First-principles data

Within r2SCAN+rVV10, AgNa$_2$AsS$_4$ (I-4) is found to have an E$_f$ of -0.64 eV per atom. Rb6OsP4 (P63mc) was studied in r2SCAN+rVV10, where its E$_f$ equals -0.40 eV per atom. Within r2SCAN+U+rVV10, MnSrNa$_2$Cl$_6$ (R3) is found to have an E$_f$ of -2.14 eV per atom. AlCo$_5$Ti$_2$B$_2$ (P4/mbm) was studied in r²SCAN, where its E$_f$ equals -0.54 eV per atom. BaRhZn2Ga (P4/mmm) was studied in r²SCAN, where its E$_f$ equals -0.49 eV per atom. Within r2SCAN+U+rVV10, CoAgCaCl$_5$ (C2/c) is found to have an E$_f$ of -1.50 eV per atom. PtAg2Ga8 (C2/m) was studied in r²SCAN, where its E$_f$ equals -0.11 eV per atom. AuPt$_2$Ba$_2$ (C2/c) was studied in r²SCAN, where its E$_f$ equals -0.82 eV per atom. Within r²SCAN, Ni$_2$Ti$_2$Sc (P4/mbm) is found to have an E$_f$ of -0.27 eV per atom. PuBaKO$_4$ (I4mm) was studied in r2SCAN+U, where its E$_f$ equals -2.88 eV per atom. Ca$_2$BaTe$_3$ (P-3m1) was studied in r2SCAN+rVV10, where its E$_f$ equals -1.96 eV per atom. Al$_4$AgPd$_3$Sr$_2$ (P-4m2) was studied in r²SCAN, where its E$_f$ equals -0.63 eV per atom.